2H-NbS2 (space group P63/mmc), Re substituting for Nb, 12.5% Re
functional: DFT (r2SCAN)
remark: doubtful: the cells may differ in a second way, such as a distortion that only some of them made, so their differences needn't come from the stated change
density of states N(E) averaged over approximately EF ± 0.4 eV: 0.478 states/eV per atom

Pd3Al (space group P4/mbm), neutral Pd vacancy defect (13-fold site), 32-atom supercell
functional: r2SCAN+SOC
density of states N(E) averaged over approximately EF ± 0.4 eV: 0.503 states/eV per atom

Ca4MgGa3 (space group P4/mmm)
functional: DFT (PBEsol)
density of states N(E) averaged over approximately EF ± 0.4 eV: 0.485 states/eV per atom

LaIrZn (space group Pnma)
functional: r2SCAN+SOC
density of states N(E) averaged over approximately EF ± 0.4 eV: 0.514 states/eV per atom

Sc3HfC2S2 (space group P3m1), P substituting for S (next to 3 Hf and 3 Sc), 1 in 8
functional: DFT (PBEsol)
density of states N(E) averaged over approximately EF ± 0.4 eV: 0.227 states/eV per atom

Ba3Ta2TiO9 (space group P-3m1)
functional: TASK
density of states N(E) averaged over approximately EF ± 0.4 eV: 0.252 states/eV per atom

TaW2Mo (space group Imm2), neutral W-on-Mo antisite, 36-atom cell
functional: BEEF-vdW
density of states N(E) averaged over approximately EF ± 0.4 eV: 0.429 states/eV per atom

V2IrRh5 (space group Amm2)
functional: hybrid DFT (HSE06)
density of states N(E) averaged over approximately EF ± 0.4 eV: 0.448 states/eV per atom
Hill-averaged shear modulus GH: 157.0 GPa
VRH Young's modulus: 402.6 GPa
frequency of the highest optical mode at Γ in the computed cell: 273.6 cm⁻¹
Hill-averaged Poisson ratio: 0.282
speed of sound (longitudinal, polycrystalline): 6.386 km/s

copper germanium sulfide (space group Imm2)
functional: optB88-vdW
density of states N(E) averaged over approximately EF ± 0.4 eV: 0.145 states/eV per atom

TaNbCo3Cu (space group Amm2), W at the Ta position, 1 of 6 replaced
functional: hybrid DFT (HSE06)
remark: doubtful: the cells may differ in a second way, such as a distortion that only some of them made, so their differences needn't come from the stated change
density of states N(E) averaged over approximately EF ± 0.4 eV: 0.583 states/eV per atom

Zr3Pt5 (space group P4/mmm), Na substituting for Zr (14-fold site), 1 in 12
functional: optPBE-vdW
density of states N(E) averaged over approximately EF ± 0.4 eV: 0.509 states/eV per atom

HfMoCr4 (space group F-43m), neutral Cr vacancy defect, 24-atom supercell
functional: BEEF-vdW
density of states N(E) averaged over approximately EF ± 0.4 eV: 1.023 states/eV per atom

Ti2MnTe6, neutral Ti vacancy defect in a sheet, 27-atom supercell
functional: DFT (r2SCAN)
density of states N(E) averaged over approximately EF ± 0.4 eV: 0.442 states/eV per atom
degree of spin polarisation around EF: 1.51 %
total magnetic moment per cell: 7.93 μ_B
largest atomic spin magnetic moment: 3.236 μ_B

Sr6AgIn (space group Fmmm)
functional: DFT (r2SCAN)
density of states N(E) averaged over approximately EF ± 0.4 eV: 0.898 states/eV per atom

Mg2WRh3 (space group P4/mmm)
functional: optB86b-vdW
density of states N(E) averaged over approximately EF ± 0.4 eV: 0.622 states/eV per atom

Zr4C3P (space group P6_3/mmc), neutral H interstitial, 48-atom supercell
functional: vdW-DF3-opt2
density of states N(E) averaged over approximately EF ± 0.4 eV: 0.221 states/eV per atom